Relaxed structures from a DFT study of the ligand transfer F* + GeCl4 → Cl* + GeFCl3, which hands Cl to a top Zn atom (originally bonded to 5 F) on ZnF2(110)

They can include metastable forms and reference structures, such as a clean host or a free molecule. Learned potentials proposed many of the starting structures, and made any amorphous part.

A slab (Cl4F96GeZn48), relaxed in r2SCAN+rVV10 with the first 40 atoms held:
149
Lattice="13.2354 0 0 6.6177 12.4841 0 0 0 27.5" pbc="T T F"
F 0.038 0 6
F 6.654 0 6
F 6.655 3.121 6
F 13.273 3.121 6
F 6.655 6.242 6
F 13.272 6.242 6
F 6.656 9.364 6
F 13.272 9.363 6
F 4.474 1.561 6.997
F 11.092 1.561 6.997
F 4.474 4.682 6.997
F 11.091 4.682 6.997
F 4.474 7.803 6.997
F 11.091 7.803 6.997
F 11.091 10.924 6.997
F 17.709 10.924 6.997
Zn 6.56 1.561 7.133
Zn 13.178 1.561 7.133
Zn 6.56 4.682 7.133
Zn 13.178 4.682 7.133
Zn 6.56 7.803 7.133
Zn 13.178 7.803 7.133
Zn 6.56 10.924 7.133
Zn 13.178 10.924 7.133
F 2.024 1.561 7.246
F 8.642 1.561 7.245
F 8.642 4.682 7.246
F 15.259 4.682 7.246
F 8.642 7.803 7.246
F 15.259 7.803 7.245
F 8.642 10.924 7.246
F 15.259 10.924 7.246
Zn 3.267 0 7.311
Zn 9.885 0 7.311
Zn 3.267 3.121 7.311
Zn 9.884 3.121 7.311
Zn 9.884 6.242 7.311
Zn 16.502 6.242 7.311
Zn 9.884 9.363 7.311
Zn 16.502 9.363 7.311
F 6.462 0.002 8.559
F 13.079 0.002 8.559
F 6.464 3.122 8.56
F 13.08 3.122 8.559
F 6.463 6.242 8.56
F 13.08 6.243 8.559
F 6.463 9.362 8.559
F 13.079 9.363 8.558
F 3.409 0.003 9.262
F 10.024 0.014 9.262
F 3.406 3.12 9.264
F 10.017 3.134 9.276
F 3.406 6.244 9.264
F 10.017 6.229 9.276
F 10.024 9.35 9.263
F 16.644 9.361 9.262
F 1.326 1.559 10.437
F 14.561 4.682 10.437
F 14.561 7.804 10.437
F 7.94 10.927 10.433
F 14.558 10.922 10.432
F 7.938 1.561 10.45
F 7.941 4.682 10.463
F 7.938 7.802 10.45
Zn 9.929 10.923 10.54
Zn 16.546 10.925 10.54
Zn 0 0.001 10.559
Zn 3.311 1.561 10.558
Zn 9.927 1.575 10.572
Zn 6.619 3.122 10.557
Zn 13.237 3.121 10.556
Zn 3.31 4.682 10.554
Zn 9.929 4.682 10.611
Zn 6.618 6.242 10.557
Zn 13.236 6.243 10.556
Zn 9.927 7.788 10.572
Zn 16.547 7.803 10.558
Zn 6.62 9.365 10.559
Zn 13.236 9.363 10.559
Zn 13.237 12.483 10.558
F 5.297 1.559 10.676
F 11.917 1.562 10.683
F 5.295 4.682 10.671
F 11.92 4.682 10.687
F 5.297 7.805 10.676
F 11.917 7.802 10.682
F 11.916 10.922 10.672
F 18.534 10.925 10.673
F 3.22 -0.001 11.849
F 9.831 9.377 11.833
F 16.454 9.365 11.849
F 16.45 12.471 11.834
F 3.222 3.124 11.854
F 9.834 3.111 11.893
F 16.459 6.24 11.854
F 9.836 6.253 11.892
F 6.743 3.121 12.559
F 13.42 3.112 12.553
F 6.742 6.242 12.559
F 13.419 6.251 12.553
F 6.76 9.375 12.561
F 13.403 9.369 12.561
F 6.783 12.478 12.561
F 13.376 12.472 12.56
Zn 3.362 0.008 13.799
F 11.229 1.521 13.85
Zn 3.35 3.124 13.804
F 11.24 4.681 13.784
Zn 3.357 6.24 13.803
F 11.23 7.844 13.849
Zn 9.97 9.383 13.778
Zn 16.592 9.355 13.798
Zn 16.591 12.465 13.778
F 4.6 1.569 13.892
Zn 9.986 3.113 13.876
F 4.599 4.681 13.913
Zn 9.99 6.251 13.874
F 4.602 7.798 13.891
F 11.219 10.933 13.883
F 17.836 10.912 13.886
Zn 6.683 1.555 13.976
Zn 13.3 1.556 13.974
Zn 6.683 4.682 13.969
Zn 13.293 4.682 13.96
Zn 6.684 7.808 13.976
Zn 13.3 7.806 13.975
Zn 6.681 10.925 13.995
Zn 13.299 10.922 13.994
F 8.752 1.52 14.056
F 2.149 1.562 14.126
F 8.753 4.684 14.105
F 15.38 4.683 14.12
F 8.752 7.841 14.055
F 15.386 7.799 14.126
F 8.766 10.939 14.123
F 15.382 10.911 14.121
F 6.588 0.001 15.129
F 13.211 0.004 15.132
F 6.622 3.118 15.122
F 13.211 3.123 15.112
F 6.615 6.245 15.122
F 13.208 6.24 15.113
F 6.596 9.362 15.131
F 13.212 9.359 15.131
Cl 10.296 2.949 16.468
Cl 10.299 6.428 16.468
Ge 9.621 4.689 17.525
Cl 7.548 4.694 17.738
Cl 10.599 4.687 19.388

A slab (Cl4F96GeZn48), relaxed in r2SCAN+rVV10 with the first 40 atoms held:
149
Lattice="13.2354 0 0 6.6177 12.4841 0 0 0 27.5" pbc="T T F"
F 0.038 0 6
F 6.654 0 6
F 6.655 3.121 6
F 13.273 3.121 6
F 6.655 6.242 6
F 13.272 6.242 6
F 6.656 9.364 6
F 13.272 9.363 6
F 4.474 1.561 6.997
F 11.092 1.561 6.997
F 4.474 4.682 6.997
F 11.091 4.682 6.997
F 4.474 7.803 6.997
F 11.091 7.803 6.997
F 11.091 10.924 6.997
F 17.709 10.924 6.997
Zn 6.56 1.561 7.133
Zn 13.178 1.561 7.133
Zn 6.56 4.682 7.133
Zn 13.178 4.682 7.133
Zn 6.56 7.803 7.133
Zn 13.178 7.803 7.133
Zn 6.56 10.924 7.133
Zn 13.178 10.924 7.133
F 2.024 1.561 7.246
F 8.642 1.561 7.245
F 8.642 4.682 7.246
F 15.259 4.682 7.246
F 8.642 7.803 7.246
F 15.259 7.803 7.245
F 8.642 10.924 7.246
F 15.259 10.924 7.246
Zn 3.267 0 7.311
Zn 9.885 0 7.311
Zn 3.267 3.121 7.311
Zn 9.884 3.121 7.311
Zn 9.884 6.242 7.311
Zn 16.502 6.242 7.311
Zn 9.884 9.363 7.311
Zn 16.502 9.363 7.311
F 6.458 0 8.558
F 13.076 0.001 8.558
F 6.461 3.122 8.559
F 13.078 3.122 8.558
F 6.46 6.243 8.56
F 13.079 6.243 8.558
F 6.461 9.363 8.559
F 13.078 9.363 8.558
F 3.413 0.001 9.262
F 10.031 0 9.262
F 3.411 3.119 9.264
F 10.024 3.141 9.267
F 3.411 6.242 9.264
F 10.02 6.242 9.279
F 10.024 9.344 9.267
F 16.646 9.366 9.264
F 1.327 1.56 10.432
F 7.939 1.557 10.428
F 14.563 4.679 10.43
F 14.563 7.806 10.43
F 7.938 10.928 10.429
F 14.562 10.925 10.431
Zn 9.928 1.565 10.54
F 7.941 4.686 10.451
F 7.941 7.8 10.452
Zn 9.928 10.919 10.54
Zn 0.002 0.002 10.558
Zn 3.312 1.56 10.56
Zn 6.624 3.121 10.556
Zn 13.238 3.121 10.555
Zn 3.313 4.681 10.555
Zn 9.93 4.698 10.599
Zn 6.618 6.242 10.559
Zn 13.24 6.243 10.553
Zn 9.93 7.787 10.599
Zn 16.548 7.804 10.555
Zn 6.624 9.364 10.556
Zn 13.238 9.364 10.555
Zn 16.548 10.925 10.56
Zn 13.238 12.483 10.558
F 5.299 1.56 10.684
F 11.917 1.561 10.679
F 5.298 4.679 10.679
F 11.92 4.683 10.688
F 5.298 7.806 10.679
F 11.92 7.803 10.688
F 11.917 10.924 10.679
F 18.534 10.925 10.684
F 9.828 0.005 11.847
F 9.818 3.103 11.843
F 9.818 9.381 11.843
F 9.827 12.48 11.847
F 3.219 3.123 11.854
F 9.83 6.243 11.918
F 16.456 6.243 11.85
F 16.455 9.362 11.855
F 13.436 6.242 12.545
F 0.164 0.004 12.561
F 6.775 3.115 12.557
F 13.419 3.106 12.553
F 6.754 6.242 12.562
F 6.775 9.37 12.558
F 13.419 9.378 12.553
F 13.402 12.481 12.56
Zn 3.348 0.002 13.798
Zn 3.367 3.123 13.805
Zn 9.985 3.111 13.792
F 11.242 4.648 13.779
Zn 3.354 6.242 13.8
F 11.242 7.836 13.779
Zn 9.985 9.372 13.791
Zn 16.603 9.361 13.805
Zn 16.583 12.482 13.798
F 11.221 1.547 13.88
F 4.599 1.555 13.865
F 4.605 4.69 13.891
Zn 9.999 6.242 13.923
F 4.606 7.795 13.892
F 11.221 10.936 13.877
F 17.835 10.93 13.87
Zn 6.68 1.552 13.976
Zn 13.302 1.562 13.993
Zn 6.691 4.675 13.973
Zn 13.302 4.675 13.955
Zn 6.692 7.809 13.974
Zn 13.302 7.809 13.955
Zn 6.681 10.932 13.977
Zn 13.301 10.921 13.993
F 2.153 1.567 14.13
F 8.765 1.559 14.129
F 8.766 4.648 14.11
F 15.388 4.679 14.123
F 8.766 7.837 14.109
F 15.388 7.806 14.123
F 8.766 10.926 14.128
F 15.387 10.917 14.13
F 6.598 0 15.127
F 13.221 0 15.128
F 6.551 3.111 15.113
F 13.2 3.13 15.119
F 6.647 6.242 15.118
F 13.2 6.242 15.092
F 6.553 9.373 15.116
F 13.2 9.353 15.119
Cl 10.597 6.244 16.423
Cl 7.827 4.476 17.514
Cl 7.82 7.996 17.522
Ge 8.927 6.237 17.812
Cl 9.822 6.235 19.725

A slab (Cl4F96GeZn48), relaxed in r2SCAN+rVV10 with the first 40 atoms held:
149
Lattice="13.2354 0 0 6.6177 12.4841 0 0 0 27.5" pbc="T T F"
F 0.038 0 6
F 6.654 0 6
F 6.655 3.121 6
F 13.273 3.121 6
F 6.655 6.242 6
F 13.272 6.242 6
F 6.656 9.364 6
F 13.272 9.363 6
F 4.474 1.561 6.997
F 11.092 1.561 6.997
F 4.474 4.682 6.997
F 11.091 4.682 6.997
F 4.474 7.803 6.997
F 11.091 7.803 6.997
F 11.091 10.924 6.997
F 17.709 10.924 6.997
Zn 6.56 1.561 7.133
Zn 13.178 1.561 7.133
Zn 6.56 4.682 7.133
Zn 13.178 4.682 7.133
Zn 6.56 7.803 7.133
Zn 13.178 7.803 7.133
Zn 6.56 10.924 7.133
Zn 13.178 10.924 7.133
F 2.024 1.561 7.246
F 8.642 1.561 7.245
F 8.642 4.682 7.246
F 15.259 4.682 7.246
F 8.642 7.803 7.246
F 15.259 7.803 7.245
F 8.642 10.924 7.246
F 15.259 10.924 7.246
Zn 3.267 0 7.311
Zn 9.885 0 7.311
Zn 3.267 3.121 7.311
Zn 9.884 3.121 7.311
Zn 9.884 6.242 7.311
Zn 16.502 6.242 7.311
Zn 9.884 9.363 7.311
Zn 16.502 9.363 7.311
F 6.467 0.001 8.558
F 13.085 0 8.558
F 6.469 3.124 8.56
F 13.085 3.122 8.559
F 6.468 6.243 8.561
F 13.084 6.243 8.561
F 6.469 9.361 8.56
F 13.085 9.364 8.559
F 3.395 0.003 9.262
F 3.39 3.119 9.265
F 10.009 3.141 9.267
F 3.392 6.243 9.265
F 10 6.242 9.279
F 10.009 9.344 9.267
F 16.625 9.366 9.265
F 16.63 12.482 9.262
F 7.936 1.561 10.449
F 7.936 10.924 10.449
F 1.319 1.561 10.457
Zn 9.926 1.564 10.54
F 7.934 4.687 10.484
F 14.552 4.684 10.458
F 7.934 7.798 10.484
F 14.552 7.802 10.459
Zn 9.926 10.921 10.539
F 14.554 10.923 10.458
Zn 6.615 0.002 10.559
Zn 13.232 -0.001 10.559
Zn 3.305 1.561 10.563
Zn 6.613 3.12 10.559
Zn 13.227 3.121 10.558
Zn 3.302 4.681 10.557
Zn 9.922 4.698 10.599
Zn 6.602 6.243 10.558
Zn 13.226 6.243 10.564
Zn 9.922 7.787 10.599
Zn 16.537 7.804 10.557
Zn 6.612 9.365 10.559
Zn 13.227 9.364 10.558
Zn 16.54 10.924 10.563
F 5.29 1.558 10.661
F 11.913 1.557 10.66
F 5.286 4.676 10.655
F 11.913 4.682 10.671
F 5.286 7.809 10.655
F 11.913 7.803 10.671
F 11.914 10.928 10.66
F 18.525 10.927 10.661
F 9.859 3.101 11.843
F 9.859 9.384 11.843
F 9.844 0.004 11.85
F 3.223 3.125 11.86
F 9.893 6.242 11.92
F 16.463 6.243 11.856
F 16.458 9.361 11.86
F 9.844 12.48 11.85
F 6.748 0.003 12.563
F 6.714 3.101 12.559
F 13.359 3.12 12.56
F 6.67 6.242 12.556
F 13.365 6.242 12.571
F 6.713 9.384 12.56
F 13.36 9.365 12.56
F 6.746 12.482 12.563
Zn 3.356 0.004 13.802
Zn 3.336 3.125 13.812
Zn 9.958 3.107 13.795
Zn 3.341 6.242 13.806
Zn 9.958 9.377 13.795
Zn 16.573 9.361 13.812
Zn 16.59 12.481 13.802
F 4.586 1.569 13.913
F 11.211 1.555 13.91
F 11.203 4.647 13.944
F 4.578 4.684 13.933
Zn 9.964 6.242 13.93
F 4.579 7.802 13.932
F 11.203 7.837 13.944
F 11.211 10.929 13.908
F 17.821 10.917 13.915
Zn 13.29 1.548 13.979
Zn 6.667 1.566 13.999
F 8.718 4.644 13.958
Zn 6.66 4.679 13.972
Zn 13.274 4.674 13.985
Zn 6.66 7.806 13.972
F 8.718 7.842 13.956
Zn 13.274 7.811 13.985
Zn 6.668 10.919 14
Zn 13.29 10.936 13.979
F 8.753 1.548 14.11
F 2.137 1.557 14.098
F 15.359 4.689 14.107
F 15.36 7.796 14.108
F 8.754 10.937 14.11
F 15.371 10.928 14.098
F 6.588 0.003 15.133
F 6.604 3.13 15.132
F 13.264 3.105 15.123
F 6.659 6.243 15.121
F 13.164 6.242 15.127
F 6.602 9.354 15.133
F 13.264 9.379 15.124
F 19.828 12.481 15.133
Cl 9.494 6.248 16.466
Cl 12.239 4.477 17.622
Cl 12.248 8 17.63
Ge 11.136 6.241 17.889
Cl 10.194 6.239 19.78

A slab (Cl4F96GeZn48), relaxed in r2SCAN+rVV10 with the first 40 atoms held:
149
Lattice="13.2354 0 0 6.6177 12.4841 0 0 0 27.5" pbc="T T F"
F 0.038 0 6
F 6.654 0 6
F 6.655 3.121 6
F 13.273 3.121 6
F 6.655 6.242 6
F 13.272 6.242 6
F 6.656 9.364 6
F 13.272 9.363 6
F 4.474 1.561 6.997
F 11.092 1.561 6.997
F 4.474 4.682 6.997
F 11.091 4.682 6.997
F 4.474 7.803 6.997
F 11.091 7.803 6.997
F 11.091 10.924 6.997
F 17.709 10.924 6.997
Zn 6.56 1.561 7.133
Zn 13.178 1.561 7.133
Zn 6.56 4.682 7.133
Zn 13.178 4.682 7.133
Zn 6.56 7.803 7.133
Zn 13.178 7.803 7.133
Zn 6.56 10.924 7.133
Zn 13.178 10.924 7.133
F 2.024 1.561 7.246
F 8.642 1.561 7.245
F 8.642 4.682 7.246
F 15.259 4.682 7.246
F 8.642 7.803 7.246
F 15.259 7.803 7.245
F 8.642 10.924 7.246
F 15.259 10.924 7.246
Zn 3.267 0 7.311
Zn 9.885 0 7.311
Zn 3.267 3.121 7.311
Zn 9.884 3.121 7.311
Zn 9.884 6.242 7.311
Zn 16.502 6.242 7.311
Zn 9.884 9.363 7.311
Zn 16.502 9.363 7.311
F 6.46 0.002 8.558
F 6.467 3.126 8.564
F 13.078 3.123 8.556
F 6.473 6.244 8.574
F 13.076 6.244 8.557
F 6.47 9.358 8.565
F 13.077 9.365 8.557
F 19.698 12.481 8.556
F 3.411 3.127 9.261
F 10.012 3.132 9.262
F 3.409 6.244 9.263
F 10.008 6.253 9.272
F 10.004 9.349 9.272
F 16.646 9.362 9.263
F 10.025 12.479 9.261
F 16.639 12.482 9.262
F 1.321 1.56 10.43
F 7.936 1.559 10.44
F 14.559 4.684 10.433
F 14.557 7.804 10.437
F 7.934 10.924 10.449
F 14.556 10.926 10.437
Zn 3.31 1.564 10.542
Zn 9.926 1.559 10.543
F 7.932 4.691 10.479
F 7.931 7.794 10.499
Zn 6.614 0.002 10.559
Zn 13.233 0.002 10.554
Zn 6.619 3.123 10.566
Zn 13.237 3.122 10.555
Zn 3.308 4.685 10.557
Zn 9.927 4.689 10.566
Zn 6.611 6.241 10.593
Zn 13.231 6.241 10.553
Zn 9.924 7.801 10.602
Zn 16.544 7.803 10.556
Zn 6.614 9.364 10.561
Zn 13.234 9.366 10.557
Zn 9.926 10.918 10.556
Zn 16.542 10.922 10.554
F 5.296 1.563 10.677
F 11.914 1.563 10.665
F 5.294 4.685 10.69
F 11.919 4.679 10.67
F 5.294 7.798 10.69
F 11.918 7.806 10.682
F 11.918 10.924 10.675
F 18.527 10.927 10.67
F 3.216 0.013 11.832
F 3.205 3.122 11.844
F 9.836 3.104 11.832
F 16.44 9.365 11.848
F 16.451 12.482 11.847
F 9.867 6.225 11.871
F 16.443 6.245 11.854
F 9.855 9.385 11.865
F 0.14 0.02 12.557
F 6.753 3.11 12.57
F 13.406 3.12 12.559
F 6.706 6.228 12.637
F 13.409 6.239 12.555
F 6.721 9.383 12.562
F 13.414 9.368 12.564
F 13.385 12.478 12.563
Zn 3.362 0.019 13.777
Zn 3.336 3.127 13.794
Zn 9.976 3.101 13.781
F 11.231 4.642 13.835
Zn 3.374 6.246 13.801
Zn 9.986 6.228 13.849
F 11.232 7.819 13.827
Zn 9.972 9.374 13.839
Zn 16.576 9.366 13.796
Zn 16.584 12.477 13.797
F 11.217 1.549 13.881
F 4.594 1.573 13.876
F 4.599 4.668 13.855
F 4.598 7.826 13.85
F 8.73 7.804 13.929
F 11.221 10.949 13.86
F 17.823 10.926 13.895
Zn 6.675 1.531 13.981
Zn 13.294 1.576 13.991
Zn 6.683 4.647 14.022
F 8.754 4.636 14.04
Zn 13.292 4.683 13.977
Zn 6.678 7.842 14
Zn 13.296 7.799 13.957
Zn 13.287 10.909 13.995
Zn 6.674 10.96 13.967
F 8.763 1.542 14.114
F 2.141 1.572 14.116
F 15.385 4.698 14.134
F 15.386 7.795 14.139
F 15.37 10.917 14.126
F 8.753 10.974 14.061
F 13.221 0.02 15.133
F 6.591 3.066 15.14
F 13.22 3.135 15.134
F 13.187 6.248 15.118
F 13.186 9.342 15.136
F 6.629 9.425 15.131
F 13.197 12.462 15.135
Cl 6.582 6.257 15.691
F 10.184 6.331 15.989
Cl 9.84 9.384 16.484
Ge 10.375 7.484 17.285
Cl 12.352 7.44 17.919
Cl 9.001 6.902 18.745

A slab (Cl4F96GeZn48), relaxed in r2SCAN+rVV10 with the first 40 atoms held:
149
Lattice="13.2354 0 0 6.6177 12.4841 0 0 0 27.5" pbc="T T F"
F 0.038 0 6
F 6.654 0 6
F 6.655 3.121 6
F 13.273 3.121 6
F 6.655 6.242 6
F 13.272 6.242 6
F 6.656 9.364 6
F 13.272 9.363 6
F 4.474 1.561 6.997
F 11.092 1.561 6.997
F 4.474 4.682 6.997
F 11.091 4.682 6.997
F 4.474 7.803 6.997
F 11.091 7.803 6.997
F 11.091 10.924 6.997
F 17.709 10.924 6.997
Zn 6.56 1.561 7.133
Zn 13.178 1.561 7.133
Zn 6.56 4.682 7.133
Zn 13.178 4.682 7.133
Zn 6.56 7.803 7.133
Zn 13.178 7.803 7.133
Zn 6.56 10.924 7.133
Zn 13.178 10.924 7.133
F 2.024 1.561 7.246
F 8.642 1.561 7.245
F 8.642 4.682 7.246
F 15.259 4.682 7.246
F 8.642 7.803 7.246
F 15.259 7.803 7.245
F 8.642 10.924 7.246
F 15.259 10.924 7.246
Zn 3.267 0 7.311
Zn 9.885 0 7.311
Zn 3.267 3.121 7.311
Zn 9.884 3.121 7.311
Zn 9.884 6.242 7.311
Zn 16.502 6.242 7.311
Zn 9.884 9.363 7.311
Zn 16.502 9.363 7.311
F 6.466 0.003 8.558
F 6.469 3.126 8.565
F 13.082 3.122 8.559
F 6.472 6.242 8.573
F 13.083 6.241 8.559
F 6.468 9.359 8.564
F 13.081 9.364 8.558
F 19.701 12.482 8.558
F 3.401 0.008 9.26
F 10.018 0.001 9.261
F 3.401 3.135 9.27
F 10.008 3.125 9.264
F 3.396 6.231 9.272
F 10.008 6.242 9.265
F 10.01 9.357 9.262
F 16.644 9.355 9.262
F 7.936 10.917 10.446
F 14.557 10.923 10.438
F 1.317 1.564 10.45
F 7.94 1.564 10.451
F 7.934 4.691 10.484
F 14.551 4.682 10.475
F 7.935 7.794 10.481
F 14.551 7.804 10.451
Zn 9.927 10.922 10.542
Zn 16.545 10.926 10.546
Zn 0.002 -0.001 10.557
Zn 6.619 0 10.558
Zn 3.309 1.568 10.561
Zn 9.926 1.561 10.554
Zn 6.611 3.123 10.566
Zn 13.229 3.12 10.558
Zn 3.305 4.684 10.601
Zn 9.923 4.682 10.558
Zn 6.61 6.243 10.593
Zn 13.229 6.244 10.557
Zn 9.924 7.8 10.56
Zn 16.541 7.795 10.561
Zn 6.613 9.362 10.566
Zn 13.233 9.365 10.559
F 5.3 1.558 10.674
F 11.911 1.554 10.658
F 5.299 4.689 10.696
F 11.909 4.682 10.659
F 5.298 7.799 10.689
F 11.91 7.807 10.66
F 11.915 10.926 10.663
F 18.532 10.925 10.671
F 9.854 9.365 11.847
F 16.452 9.376 11.834
F 9.829 12.469 11.831
F 9.837 0.003 11.851
F 3.23 3.105 11.863
F 9.861 3.118 11.851
F 9.859 6.24 11.857
F 16.457 6.263 11.871
F 0.135 0.001 12.56
F 6.771 3.114 12.568
F 13.311 3.113 12.563
F 6.751 6.254 12.639
F 13.321 6.256 12.561
F 6.753 9.367 12.572
F 13.358 9.367 12.564
F 13.401 12.467 12.56
Zn 9.964 0.01 13.802
F 4.608 1.512 13.825
Zn 3.374 3.103 13.837
Zn 9.981 3.116 13.8
F 4.609 4.697 13.799
Zn 3.341 6.248 13.849
Zn 9.948 6.238 13.809
Zn 9.986 9.361 13.796
Zn 16.596 9.385 13.779
Zn 9.966 12.468 13.781
F 11.217 1.566 13.922
F 4.595 7.833 13.871
F 11.206 7.786 13.937
F 11.22 10.915 13.889
F 17.831 10.947 13.878
Zn 6.668 1.528 13.976
Zn 13.304 1.575 13.995
Zn 6.659 4.646 14.004
F 11.205 4.689 13.953
Zn 13.289 4.685 13.968
F 15.346 4.673 13.958
Zn 6.665 7.839 14.024
Zn 13.289 7.798 13.99
Zn 13.298 10.909 13.995
Zn 6.679 10.955 13.98
F 2.131 1.526 14.052
F 8.758 1.563 14.113
F 8.749 4.657 14.054
F 8.753 7.821 14.06
F 15.363 7.848 14.054
F 8.764 10.914 14.109
F 15.38 10.929 14.121
F 13.218 0.021 15.138
F 6.548 3.067 15.134
F 13.272 3.139 15.144
F 13.269 6.235 15.137
F 6.582 9.422 15.14
F 13.211 9.351 15.14
F 13.219 12.463 15.136
Cl 6.63 6.232 15.694
F 3.505 3.211 15.965
Cl 16.335 6.263 16.522
Ge 3.28 4.297 17.311
Cl 14.743 3.705 18.231
Cl 4.985 4.095 18.492

A slab (ClF95Zn48), relaxed in r2SCAN+rVV10 with the first 40 atoms held:
144
Lattice="13.2354 0 0 6.6177 12.4841 0 0 0 27.5" pbc="T T F"
F 0.038 0 6
F 6.654 0 6
F 6.655 3.121 6
F 13.273 3.121 6
F 6.655 6.242 6
F 13.272 6.242 6
F 6.656 9.364 6
F 13.272 9.363 6
F 4.474 1.561 6.997
F 11.092 1.561 6.997
F 4.474 4.682 6.997
F 11.091 4.682 6.997
F 4.474 7.803 6.997
F 11.091 7.803 6.997
F 11.091 10.924 6.997
F 17.709 10.924 6.997
Zn 6.56 1.561 7.133
Zn 13.178 1.561 7.133
Zn 6.56 4.682 7.133
Zn 13.178 4.682 7.133
Zn 6.56 7.803 7.133
Zn 13.178 7.803 7.133
Zn 6.56 10.924 7.133
Zn 13.178 10.924 7.133
F 2.024 1.561 7.246
F 8.642 1.561 7.245
F 8.642 4.682 7.246
F 15.259 4.682 7.246
F 8.642 7.803 7.246
F 15.259 7.803 7.245
F 8.642 10.924 7.246
F 15.259 10.924 7.246
Zn 3.267 0 7.311
Zn 9.885 0 7.311
Zn 3.267 3.121 7.311
Zn 9.884 3.121 7.311
Zn 9.884 6.242 7.311
Zn 16.502 6.242 7.311
Zn 9.884 9.363 7.311
Zn 16.502 9.363 7.311
F 6.459 0.003 8.557
F 6.466 3.125 8.564
F 13.077 3.121 8.559
F 6.468 6.243 8.572
F 13.076 6.243 8.559
F 6.465 9.36 8.565
F 13.077 9.365 8.559
F 19.694 12.482 8.558
F 10.028 0.002 9.263
F 3.416 3.125 9.263
F 10.019 3.125 9.264
F 3.413 6.243 9.265
F 10.021 6.242 9.265
F 10.018 9.36 9.264
F 16.651 9.361 9.263
F 10.028 12.483 9.263
F 1.323 1.56 10.428
F 7.942 1.562 10.439
F 14.559 4.683 10.431
F 14.559 7.802 10.431
F 7.941 10.923 10.44
F 14.558 10.925 10.429
F 7.939 4.691 10.466
F 7.939 7.794 10.467
Zn 0.002 0 10.555
Zn 6.619 0.001 10.555
Zn 3.311 1.56 10.554
Zn 9.93 1.562 10.557
Zn 6.621 3.123 10.565
Zn 13.24 3.122 10.56
Zn 3.311 4.683 10.561
Zn 9.93 4.683 10.561
Zn 6.618 6.242 10.592
Zn 13.238 6.243 10.56
Zn 9.93 7.802 10.561
Zn 16.546 7.802 10.56
Zn 6.62 9.362 10.566
Zn 13.24 9.363 10.56
Zn 9.929 10.923 10.557
Zn 16.546 10.926 10.554
F 5.299 1.563 10.682
F 11.917 1.562 10.677
F 5.3 4.687 10.696
F 11.918 4.681 10.679
F 5.3 7.798 10.697
F 11.917 7.803 10.678
F 11.917 10.923 10.677
F 18.534 10.923 10.683
F 3.215 0 11.848
F 9.833 0.001 11.849
F 3.195 3.116 11.843
F 9.841 3.12 11.85
F 9.842 9.364 11.85
F 16.432 9.369 11.843
F 9.847 6.242 11.855
F 16.436 6.243 11.851
F 0.162 0.011 12.554
F 6.786 3.12 12.564
F 13.402 3.128 12.561
F 6.765 6.242 12.633
F 13.394 6.243 12.562
F 6.782 9.367 12.565
F 13.4 9.356 12.561
F 13.399 12.475 12.553
Zn 9.983 0.002 13.802
Zn 3.347 3.115 13.795
Zn 9.981 3.119 13.803
F 4.606 4.657 13.797
Zn 3.387 6.242 13.804
Zn 9.981 6.242 13.807
F 4.606 7.829 13.799
Zn 9.979 9.366 13.803
Zn 16.582 9.37 13.795
Zn 9.984 12.483 13.802
F 4.6 1.556 13.857
F 11.225 1.566 13.87
F 11.221 4.682 13.889
F 11.22 7.802 13.894
F 11.225 10.918 13.87
F 17.834 10.929 13.864
Zn 6.685 1.532 13.971
Zn 13.303 1.575 13.989
Zn 6.678 4.649 14.02
Zn 13.309 4.687 13.994
Zn 6.678 7.836 14.02
Zn 13.309 7.796 13.994
Zn 13.302 10.91 13.99
Zn 6.685 10.953 13.973
F 2.151 1.558 14.121
F 8.774 1.554 14.116
F 8.767 4.674 14.09
F 15.4 4.69 14.133
F 8.766 7.81 14.085
F 15.4 7.794 14.132
F 8.775 10.931 14.113
F 15.384 10.927 14.117
F 13.205 0.018 15.122
F 6.591 3.064 15.126
F 13.22 3.13 15.128
F 13.214 6.242 15.131
F 6.598 9.42 15.127
F 13.223 9.354 15.128
F 13.201 12.466 15.12
Cl 6.503 6.242 15.677
